Calculated properties

formula & symmetry & system & theory & remark & ²⁷Al isotropic hyperfine coupling constant [MHz] & ²⁷Al anisotropic hyperfine constant b (A∥ = a + 2b) [MHz] \\
\hline
α-Al2O3 & R-3c & Tc on Al's site, charge +1, spin 3/2, about C3 symmetry, nucleus: Al with 6 O at 1.85 to 1.98 Å, 3.52 Å from the atom with the most spin, mean of 3 alike & DD-PBE0 on HSE06 geometries & the isotropic part lacks core polarization & 2.26 & 0.60 \\